Calculated properties

- amorphous InGaZnO4 with 6.9 OH groups/nm², O atom (in CO2; bonded to C, and to In of the surface) of reacted CO2 (turned into CHO3 (with OH from the slab, on In and Zn)), coverage 0.86 per nm²: PBEsol ΔSCF on r2SCAN+rVV10 geometries (remark: not checked against measurements; one small patch, and a learned potential made the glass; the surface is metastable, as it has a lower form; other products may be lower) chemical shift ΔEb of the oxygen 1s binding energy relative to oxygen bonded to carbon in CO2 vapour -4.48 eV